With a mean-field microkinetic model on RPBE//rev-vdW-DF2 (worse than guessing on published processes), we obtain for thermal ALD of Ir on Ir(111) using Ir(Me-amd)(CO)2 and (CH3)2NNH2 (doses: 10 Pa for 2 s then 100 Pa for 10 s, with 5 s purges, Me-amd: N,N'-dimethylacetamidinate) (remark: this model missed its lab check; the model has no sink for the precursor's carbon, so any that stays limits growth; no sign that the precursor is stable) an upper bound of the ALD temperature window, 50–400 °C scan of 400 °C.

Calculations on the thermal ALD cycle Nb(CH3)3Cl2 → purge → SiH2Cl2 → purge for NbSi2 on the Si-terminated (10-12) surface of NbSi2 (doses: 10 Pa for 2 s then 100 Pa for 10 s, with 5 s purges) with a mean-field microkinetic model on r2SCAN+rVV10//rev-vdW-DF2 (worse than guessing on published processes) (remark: this model missed its lab check; the model has no sink for the precursor's carbon, so any that stays limits growth; no sign that the precursor is stable; some by-products' volatility is assumed; saturation is unsure, as dense layers rebuild the surface) yield an upper bound of the ALD temperature window, 50–400 °C scan of 375 °C.

With a mean-field microkinetic model on rev-vdW-DF2 (worse than guessing on published processes), we obtain for Rh growth on Rh(111) by thermal ALD with sequential exposures to Rh(hexafluoroacetylacetonate)(CO)2 and O3 (doses: 10 Pa for 2 s then 100 Pa for 10 s, with 5 s purges, hfac: hexafluoroacetylacetonate) (remark: this model missed its lab check; the model has no sink for the precursor's carbon, so any that stays limits growth; no sign that the precursor is stable; rests on which adsorbates are assumed to crowd each other; the precursor may go on decomposing, so the real window may end far lower; the film may be impure) an upper bound of the ALD temperature window, 50–400 °C scan of 400 °C.

With a mean-field microkinetic model on r2SCAN+rVV10//rev-vdW-DF2 (worse than guessing on published processes), we obtain for thermal atomic layer deposition of Mo on Mo(321) from Mo(C6H6)2 and HCOOH, with Mo(C6H6)2 dosed first (doses: 10 Pa for 2 s then 100 Pa for 10 s, with 5 s purges) (remark: this model missed its lab check; every site acts as a step edge in the model; the precursor already loosens a ligand as it lands; the model has no sink for the precursor's carbon, so any that stays limits growth; no sign that the precursor is stable; saturation is unsure, as dense layers rebuild the surface) an upper bound of the ALD temperature window, 50–400 °C scan of 400 °C.

With a mean-field microkinetic model on optB88-vdW//rev-vdW-DF2 (worse than guessing on published processes), we obtain for two-step thermal ALD of Ru on Ru(0001), with a Ru(C2H5)Cp(CO)2 dose followed by an O3 dose (doses: 10 Pa for 2 s then 100 Pa for 10 s, with 5 s purges) (remark: this model missed its lab check; the model has no sink for the precursor's carbon, so any that stays limits growth; no sign that the precursor is stable) an upper bound of the ALD temperature window, 50–400 °C scan of 400 °C.

Calculations on thermal ALD of Ni2Si on Ni-terminated δ-Ni2Si(100) (axes b < a < c) from Ni(iPr-dad)2, then Si2Cl6, then H2 (doses: 10 Pa for 2 s then 100 Pa for 10 s then 100 Pa for 10 s, with 5 s purges, iPr-dad: 1,4-diisopropyl-1,4-diazabutadiene) with a mean-field microkinetic model on r2SCAN+rVV10//rev-vdW-DF2 (worse than guessing on published processes) (remark: this model missed its lab check; growth from the precursor alone may be false; the model has no sink for the precursor's carbon, so any that stays limits growth; no sign that the precursor is stable; some by-products' volatility is assumed; near this end, growth that counts as self-limited may still rise with the dose) yield an upper bound of the ALD temperature window, 50–400 °C scan of 400 °C.

With a mean-field microkinetic model on rev-vdW-DF2 (worse than guessing on published processes), we obtain for thermal ALD of RhAl on Al/Rh-terminated RhAl(110) from Rh(C2H4)2Cp, then AlCl3, then H2 (doses: 10 Pa for 2 s then 100 Pa for 10 s then 100 Pa for 10 s, with 5 s purges) (remark: this model missed its lab check; the model has no sink for the precursor's carbon, so any that stays limits growth; no sign that the precursor is stable; rests on which adsorbates are assumed to crowd each other; the precursor may go on decomposing, so the real window may end far lower; the film may be impure) an upper bound of the ALD temperature window, 50–400 °C scan of 400 °C.

Calculations on thermal ALD of TaSi2 on Si-terminated TaSi2(10-12) from TaBr5, then SiH2I2 (doses: 10 Pa for 2 s then 100 Pa for 10 s, with 5 s purges) with a mean-field microkinetic model on optB88-vdW//rev-vdW-DF2 (worse than guessing on published processes) (remark: this model missed its lab check; some by-products' volatility is assumed) yield an upper bound of the ALD temperature window, 50–400 °C scan of 300 °C.

Calculations on thermal ALD growth of IrAl (Ir(CH2CHCH2)3 → Al(N(CH3)2)3 → H2) on IrAl(110) with mixed Al/Ir termination (doses: 10 Pa for 2 s then 100 Pa for 10 s then 100 Pa for 10 s, with 5 s purges) with a mean-field microkinetic model on optB88-vdW//rev-vdW-DF2 (worse than guessing on published processes) (remark: this model missed its lab check; the model has no sink for the precursor's carbon, so any that stays limits growth; no sign that the precursor is stable) yield an upper bound of the ALD temperature window, 50–400 °C scan of 300 °C.

Calculations on the thermal ALD recipe for CoSi with CoCl2(TMEDA) first, SiCl4 second and H2 third on (100)-oriented, Co/Si-terminated CoSi (doses: 10 Pa for 2 s then 100 Pa for 10 s then 100 Pa for 10 s, with 5 s purges, tmeda: tetramethylethylenediamine) with a mean-field microkinetic model on optB88-vdW//rev-vdW-DF2 (worse than guessing on published processes) (remark: this model missed its lab check; growth from the precursor alone may be false; the precursor already loosens a ligand as it lands; the model has no sink for the precursor's carbon, so any that stays limits growth; no sign that the precursor is stable) yield an upper bound of the ALD temperature window, 50–400 °C scan of 175 °C.